Computed values

ωB97X-D3(BJ) gives the gas-phase protolysis Al(CH₃CH(CH₃)O)(CH₃O)(CH₃) + CH₃OH → Al(CH₃CH(CH₃)O)(CH₃O)₂ + CH₄ a r_Al–O (new bond in product 1) of 1.69 angstrom, a Mayer's bond order for the new aluminum-oxygen bond in the first-listed product of 1.18, a Hirshfeld atomic charge of aluminum in product 1 of 0.69 e, a length of the newly formed H–C bond in the second product of 1.10 angstrom and a Mayer bond order of the second product's new hydrogen–carbon bond of 1.00.